r2SCAN+rVV10 predicts that ThRuC2 (Amm2) has a net magnetic moment μ of 0.0 μ_B/atom.
r²SCAN predicts that Lu2HfN3 (P-3m1) has a net magnetic moment μ of 0.0 μ_B/atom.
r2SCAN+rVV10 gives Hf2TeO6 (P-31m) a net magnetic moment μ of 0.0 μ_B/atom.
r²SCAN gives Li3SnSb3Te6Se (R3) a net magnetic moment μ of 0.0 μ_B/atom.
r2SCAN+rVV10 predicts that antimony(III) phosphate (SbPO4) (P2_1/m) has a net magnetic moment μ of 0.0 μ_B/atom.
r²SCAN predicts that BaLu2PdO5 (Pnma) has a net magnetic moment μ of 0.0 μ_B/atom.
r²SCAN gives YScSi2O4N2 (C2/c) a net magnetic moment μ of 0.0 μ_B/atom.
r2SCAN+rVV10 gives ZnGeSe3 (I-42d) a net magnetic moment μ of 0.0 μ_B/atom.
r²SCAN predicts that NbMnB4 (P6/mmm) has a net magnetic moment μ of 0.5 μ_B/atom.
PBEsol predicts that Li15Mg9Pd11AgSn12 (P3m1) has a net magnetic moment μ of 0.0 μ_B/atom.
r²SCAN predicts that Dy2WO6 (C2/c) (remark: 4f moments left out) has a net magnetic moment μ of 0.0 μ_B/atom.
HSE06 predicts that RbScS2 (R-3m) has a net magnetic moment μ of 0.0 μ_B/atom.